According to optB88-vdW on rev-vdW-DF2 geometries, an ordered monolayer of the carboxylic acid C12H22O2 (R-COOH → RCOO* + ½ H2, R = undec-10-enyl) on clean Ag(111) (remark: not checked against measurements; a small difference, which magnifies errors) has a reaction energy ΔE_r per molecule inserted into the monolayer (from 3.97 to 4.63 molecules/nm², negative if downhill) of -1.3 eV and a reaction energy ΔE_r per molecule inserted into the monolayer (from 4.63 to 5.56 molecules/nm², negative if downhill) of -2.2 eV.
At the r²SCAN level, the (Mg_Ga + Zn_Ga) complex in α-gallium(III) nitride (spin state with total moment 2 μB for defect charge 0 and 1 μB for defect charge -1) (remark: depends on the cell's size; such values missed their lab check) shows a Franck–Condon shift d_FC in charge state 0, from the geometry of charge state -1 of 0.16 eV, a HR factor, q = 0, starting at the q = -1 geometry of 2.0, an effective phonon energy at charge 0, 0/-1 configuration coordinate of 29 meV, a Franck–Condon shift d_FC in charge state -1, from the geometry of charge state 0 of 0.16 eV, a HR factor, q = -1, starting at the q = 0 geometry of 2.0 and an effective phonon energy at charge -1, 0/-1 configuration coordinate of 32 meV.
At the PBEsol on rescaled r²SCAN geometries level, a free-standing 0.73 nm thick (100) film of PtAl in P213 (6 atomic layers, both faces Al/Pt-terminated and cut 0.92 Å above the next Al/Pt layer, with 4.2 H atoms/nm² adsorbed in an ordered layer on the top face, 300 K, current along the less conductive in-plane <100> axis) (remark: not checked against measurements) shows a ballistic electrical conductance per unit width with a rigid -0.2 eV shift of the Fermi level of 3.25 G₀/nm, a ballistic electrical conductance per unit width with a rigid -0.1 eV shift of the Fermi level of 2.93 G₀/nm, a ballistic electrical conductance per unit width with a rigid +0.1 eV shift of the Fermi level of 4.24 G₀/nm and a ballistic electrical conductance per unit width with a rigid +0.2 eV shift of the Fermi level of 4.61 G₀/nm.
At the PBEsol ΔSCF on r²SCAN+rVV10 geometries level, a surface Ir atom (bonded to O and 9 Ir, and to Ru of the adsorbate; 1.2 Å below the adsorbate-free surface's top heavy atom) beside the adsorbed product of the step Ru(EtCp)2 → Ru(EtCp)* + EtCp* on (2×2)-O_fcc/Ir(111) at θ_O = 0.25 (surface coverage 0.98 nm⁻²) (remark: its lab check passed, but had no case like this; the product may have lower forms) shows an Ir 4f7/2 BE (vs. E_F, one-point calibration to experiment) of 60.96 eV and an Ir 4f7/2 binding energy shift relative to the substrate peak of 0.15 eV.
At the LAK ΔSCF on r²SCAN geometries level, an O atom (neighbours Ga at 1.82 Å (which has 4 O), Zn at 1.91 Å (4 O), Zn at 1.94 Å (4 O); 2.64 Å from the defect) at interstitial H (charge -1; as H on metal; nearest metals Zn at 1.6 Å, Ga at 1.9 Å, Ga at 2.7 Å, Zn at 2.7 Å and Zn at 3.6 Å) in amorphous In-Ga-Zn-O (In:Ga:Zn = 1:3:2) (remark: not checked against measurements; a learned potential made the glass; usually not the lowest form at this charge; without the cell's charged background, about 0.2 eV higher per unit of positive charge) shows a core-electron binding energy shift ΔCEBE of O 1s from the O mean in the defect-free film of -0.81 eV.
According to HISS, interstitial H near the interface of SiO2 on 4H-SiC(1-100) (1.8 Å into the amorphous SiO2 from interface 2, bonded to 1 O at charge +1, bonded to 1 O at charge -1) (remark: one site in one model; involves a charge that breaks a bond of the interface's own; the H stays a proton, with its electrons on the stack's own atoms; the same calculation in HSE06 missed its lab check) has a spacing of the (q/q−1) and (q+1/q) charge transition levels, U_eff = ε(q/q−1) − ε(q+1/q), at q = 0 of 0.86 eV.
According to LDA, rutile-phase TiO2 containing 1 Sc and 1 V in place of Ti atoms per 16 formula units (stress-free Cm structure, most stable atomic arrangement found, ideal rutile cell setting (a ≤ b)) (remark: the same calculation in r2SCAN+rVV10 missed its lab check; the cell is polar, so this may be a frozen ferroelectric's response; undoped rutile TiO2 comes out much too soft) has a soft TO mode frequency for E ∥ a of 70 cm^-1, a soft phonon frequency for polarization along b of 70 cm^-1, a soft-mode frequency (E ∥ c) of 93 cm^-1, a fractional soft-mode contribution to ε_ion along a of 0.17, a soft-mode fraction of the ionic dielectric tensor component ε_ion,bb of 0.17 and a soft-mode dielectric strength normalised to the sum over all polar phonons (E ∥ c) of 0.17.
According to RPBE//rev-vdW-DF2, SiH3SiH2SiH2 adsorbed on the Co/Si-terminated (100) surface of CoSi at an acetylacetonate precoverage of 2.6 nm⁻² (1.56 nm² cell, acac: acetylacetonate) (remark: the same calculation in rev-vdW-DF2 missed its lab check on clean surfaces; an adsorbate has partly split; an adsorbed state may be short-lived; the clean surface was searched harder than the layer; the clean surface's cell may differ in width) has an adsorption energy penalty vs. the clean surface (positive = weaker binding) of 2.35 eV.
According to r²SCAN+rVV10, the band of the bend of CH bonded to two C and Ru (the 5th highest in wavenumber of 6 such; 2 modes per cell) at the reacting site before the step O-Ru(C5H5)(CO)2* + H2O → O-Ru(OH)(CO)2* + CpH (earlier: RuCpEt(CO)2 binds at O-H and loses Et as C2H6) on α-cristobalite SiO2(101) with 4.9 single silanols per nm² (1.6 nm² cell) (remark: such values missed their lab check in r2SCAN+rVV10) has an intensity-weighted harmonic frequency ΣI_iω_i/ΣI_i of 949 cm^-1 and a vibrational wavenumber in the harmonic approximation with hydrogen exchanged for deuterium of 770 cm^-1.
At the HSE06 level, the Cr_i defect in ordered In0.25Al0.75P in P-43m (atomically ordered alloy) (remark: a lower state may be missing; a less sure level; a charge may not be stable; this method missed its lab check on levels) shows a zero-phonon line for electron capture in charge state +2 of 2.17 eV, an E_rel (e⁻ capture at q = +2) of 0.27 eV, a photoluminescence peak energy for radiative recombination of a conduction-band electron with the defect in charge state +2 of 1.90 eV and a photoluminescence linewidth at 300 K for recombination of a conduction-band electron with the defect in charge state +2 of 0.30 eV.
According to r²SCAN, an In atom (bonded to 6 O; 2.57 Å from the defect) at interstitial H (charge -1; as a hydroxyl; nearest metals In at 2.5 Å, In at 2.6 Å, In at 2.6 Å, In at 2.8 Å and In at 2.9 Å) in amorphous In-Zn oxide (In:Zn = 5:1) (remark: such values missed their lab check, which had only other elements; a learned potential made the glass; it may ionize in a larger cell; metals trap two of the electrons, and in HSE06 such forms are almost never as stable as charge +1) has a ¹¹⁵In nuclear quadrupole coupling constant (C_Q) of 241 MHz and a quadrupole asymmetry parameter η of 0.48.
According to PBEsol on r²SCAN geometries, the Mo_Si defect in ruthenium monosilicide in Pm-3m (chemical potentials bounded by the elemental phases or spontaneous vacancy formation, competing compounds not considered) (remark: not checked against measurements) has a heat of solution of bulk molybdenum at the Ru-rich limit of 1.91 eV and a heat of solution of bulk molybdenum at the Si-rich limit of 2.83 eV.
According to LAK on r²SCAN geometries, an O atom (bonded to 4 Zn at 1.95 to 2.08 Å) in non-crystalline Ga-Zn oxide of metal composition Ga:Zn = 1:5 (undefected host, quenched structure no. 3) (remark: such values missed their lab check; a learned potential made the glass) has a C_Q(¹⁷O) of 1.63 MHz.
At the RPBE level, migration of magnesium in the plane of the coincidence interface between Rh(111) and the Ti-terminated (111) face of TiN (surface cell ratio 16:13, misorientation 13.9°, ε1 = -0.4% and ε2 = -0.4% in TiN) (remark: the same calculation in r2SCAN missed its lab check; an idealized interface; metastable, as the host can rebuild around the defect) shows an energy of the Mg_Rh–v_Rh pair above the most favourable Mg configuration there of 1.30 eV.
At the r²SCAN level, Ga on Hf's site next to W on Hf's site in HfZrO4 in Pc (an ordered alloy, in its lowest form at each charge) (remark: not checked against measurements) shows a lowest principal value of the defect elastic dipole, q = +1, Fermi energy at the valence-band maximum (expansion positive) of -12.7 eV, an elastic dipole P_mid (intermediate eigenvalue, positive for outward expansion of the crystal), charge +1, E_F = VBM of -11.0 eV and an elastic dipole tensor, max. principal value (q = +1, E_F at VBM, > 0 for expansion) of 1.1 eV.
At the r²SCAN+rVV10 on rescaled r²SCAN geometries level, Br trapped at a vacancy of Ti in TiAlN2 in I41/amd (Br next to 6 N and 3 Ti and 1 Al, one Al atom moved from its own site to a site of Ti) (remark: not checked against measurements; the small cell strains the interstitial, raising its energy; the lone vacancy reconstructs, with one Al atom moved from its own site to a site of Ti) shows a binding energy E_b between the vacancy and the Br interstitial (zero-point vibrations omitted, positive if binding is favourable) of 2.34 eV and an E_b(Br–vacancy) for interstitial Br (positive = bound, incl. r²SCAN ZPE) of 2.34 eV.
At the LAK on r²SCAN geometries level, GaAs (F-43m) with Sc on 3.12% of the Ga sites (6.9×10²⁰ cm⁻³) (periodic array of neutral dopants, at the undoped r2SCAN lattice, no spin-orbit coupling) (remark: not checked against measurements) shows an energy separation of the L valley from the lowest conduction band minimum in the undoped crystal of 0.269 eV and a conduction valley shift (E_L − E_c)_doped − (E_L − E_c)_undoped of -0.006 eV.
At the rev-vdW-DF2 level, SiH3N(CH3)2 adsorbed on Si-terminated TaSi2(10-12) precovered with 7.9 Cl per nm² (1.53 nm² cell) (remark: the surface itself rearranges; the layer rearranges into a higher form than its reference, and a lower one may exist; an adsorbed state may be short-lived; it may split as it lands; the layer has a lower arrangement that the search missed; may include a further rebuilding of the surface) shows a minimum adsorbate–surface N–Si distance of 1.97 Å, a shortest bond from adsorbate Si to surface Si of 2.49 Å, a minimum adsorbate–surface Si–Ta distance of 2.53 Å, a minimum adsorbate–surface H–Ta distance of 1.82 Å, a carbon–nitrogen bond length in the adsorbate of 1.49 Å and a nitrogen–silicon bond length in the adsorbate of 1.89 Å.
At the G0W0@ωB97X-D3(BJ)//ωB97X-D3(BJ) level, gaseous AsOF (name: fluorooxoarsenic) (remark: not checked against measurements) shows a binding energy of occupied level 6, counted from the highest, with levels of like energy grouped of 30.3 eV and a binding energy of occupied level 7, counted from the highest, with levels of like energy grouped of 36.8 eV.
At the HSE06 level, interstitial O near the a-SiO2/a-InGaZnO4 interface (model 2) (site in a-SiO2 at 0.4 Å from interface no. 2, bound to 2 O in the +2 state and to 1 Si plus 2 Zn in the -2 state) (remark: one site in one model) shows a spin-only total magnetic moment of the supercell, charge state -1 of 1 Bohr magnetons, a shortest bond length of the O atom, to Zn, charge state -1 of 1.898 Å, a q_IAO(O), charge state -1 of -0.75 e and a maximum Hirshfeld spin moment on a single atom (O), charge state -1 of 0.88 Bohr magnetons.
According to r²SCAN, ZnO (P63mc) with Ta on 1.39% of the Zn sites (5.9×10²⁰ cm⁻³) (periodic array of neutral dopants, at the undoped r2SCAN lattice, site symmetry 3m, no spin-orbit coupling) (remark: not checked against measurements; another form is close in energy, and other methods may prefer it) has an E_V(doped) − E_V(undoped) with the host cores aligned of -0.021 eV, a band-unfolding weight of the VBM state of 89 % and a Ta character of the VBM of 0.0 %.
At the HSE06 level, the S_C defect in carbon in Fd-3m (charge -1, spin 1/2, about C2v symmetry, nucleus: C with 3 C at 1.52 to 1.53 Å and 1 S at 1.79 Å, 1.79 Å from the atom with the most spin, mean of 2 alike) (remark: probably depends on the cell's size) shows a smallest-magnitude principal value of the ¹³C hyperfine tensor of 156 MHz, a ¹³C hyperfine tensor eigenvalue with the second-largest absolute value of 157 MHz, a ¹³C hyperfine tensor eigenvalue with the largest absolute value of 180 MHz and a core contribution to A_iso(¹³C) of -5.70 MHz.
At the HSE06 on r²SCAN geometries level, Zr-doped Zn2SnO4 (P4122), 6.25% Zr_Zn, 1.5×10²¹ cm⁻³ (neutral dopants periodically arranged on sites of symmetry 2 with 6-fold oxygen coordination, undoped lattice constants from r2SCAN, SOC omitted) (remark: not checked against measurements; another form is close in energy, and other methods may prefer it) shows a free-electron count per dopant of 2.
According to r²SCAN on HSE06 geometries, Zn on Ga's site next to a vacancy of O in beta-Ga2O3 in C2/m (charge 0, spin 1/2, on the O site with 3 Ga at a mean 1.91 Å and the Ga site with 6 O at a mean 2.00 Å, about C1 symmetry, nucleus: O with 3 Ga at 1.84 to 1.95 Å, 1.84 Å from the atom with the most spin) (remark: this charge is never the stable one; in a test radical the isotropic part was over 25% off the all-electron value) has an a_iso(¹⁷O) of -48.2 MHz and an anisotropic ¹⁷O hyperfine coupling constant b (A∥ = a + 2b) of -9.77 MHz.
At the r²SCAN level, the N dopant at the O site of amorphous Ga-Zn-O with cation ratio Ga:Zn = 1:2 (oxygen position formerly bound to gallium (1.85 Å) and zinc (2.01, 2.01, 2.10 Å), electron chemical potential at the CBM, atomic references ½N2 and ½O2) (remark: a learned potential made the glass; not checked against measurements, and a related check on crystals missed; one site in one model; may include the glass's own relaxation) shows an E_form, charge state +1 of 6.07 eV and an E_form, charge state -1 of 3.45 eV.
At the LDA level, antipolar orthorhombic ZrO2 (space group Pbca) in which aluminum substitutes for 6.25% of the cations and hydrogen for 3.12% of the anions (fully relaxed, single Zr30Al2O62H2 SQS) (remark: not checked against measurements) shows a ΔE vs. Pca2_1 of 2.0 meV per formula unit.
According to r²SCAN+rVV10, the reaction CoCp(CO)2 → Co(C5H5)(CO)* + CO* (dissociative adsorption) on clean Ta(110) (surface supercell of 1.23 nm²) (remark: this method missed its lab check on barriers; a structure isn't fully relaxed) has an E_a from the adsorbed state of 0.42 eV and an E_TS relative to separated reactants of -6.38 eV.
According to B3LYP-D4/C-PCM with 12 explicit outer waters, [Ga(C8H4O4)(H2O)4]+ in aqueous media (octahedral, singlet, ligand bound by 2 carboxyl O; ligand, in any protonation state: phthalate) has an average bond distance between Ga and the carboxyl O of the ligand of 1.948 Å, a ⟨r(Ga–OH2)⟩ of 2.018 Å, a no. of H-bonds donated to outer H₂O of 8 and a no. of H-bonds accepted from outer H₂O of 5.
According to r²SCAN ΔSCF, S on C's site next to Sc on Si's site in 4H-SiC in P63mc (4H polytype, charge +1, on the C site with 4 Si at 1.89 Å and the Si site with 4 C at 1.88 to 1.89 Å, atom: Sc with 4 C at 2.07 to 2.37 Å, 1 S at 2.46 Å and 3 Si at 2.68 Å, part of the defect) (remark: such values missed their lab check, which had only other elements) has a Sc 2p core-level shift with respect to Sc_Si in the -1 charge state of 0.64 eV, an initial-state component of the Sc 2p XPS chemical shift, referenced to scandium substituting for silicon in the -1 charge state of 0.66 eV and a final-state contribution to the Sc 2p core-level shift relative to Sc on the Si site in charge state -1 of -0.02 eV.
According to optB88-vdW//rev-vdW-DF2, NiCl2* dissociation to NiCl* and Cl* on the Ni/Si-terminated NiSi(111) surface at a preadsorbed CH3 coverage of 5.2 nm⁻² (A = 1.16 nm²) (remark: the same calculation in rev-vdW-DF2 missed its lab check on clean surfaces' barriers; the layer rearranges into a higher form than its reference, and a lower one may exist; it may split as it lands; the barrier may be too high, as the path starts above the reactants' lowest state) has a reaction barrier measured from the adsorbed reactant of 0.54 eV.
According to PBEsol with a finer k-mesh on r²SCAN+rVV10 geometries, (0001)-oriented wurtzite-type Al0.67Sc0.33N between Ru(0001) electrodes at zero bias (8 cation planes thick, ordered alloy with zigzag chains of the rarer cation, hcp Ru strained to fit the film, abrupt single-domain model, with 2/3 N added for each outermost cation at its top interface, at the bottom electrode) (remark: the same calculation in r2SCAN+rVV10 missed its lab check; includes any change in the interface's bonding) has an n-type SBH difference between polarization states (away from minus toward the electrode) of -0.16 eV.
At the B3LYP-D4/C-PCM level, the second transition state in the aqueous oxidation of the Si-Sb bond of Si(OH)3-SbH2 (a cluster model of antimony-doped silicon) by H2O2 (3 further explicit waters, etchant at 1 mol/L, multistep oxidation; at this point: Sb-O forms, Si-Sb breaks, O-O breaks and H transfer) shows a Si(central)–Sb(leaving) bond length of 2.800 Å and a modulus of the imaginary frequency ω_i of 424 cm^-1.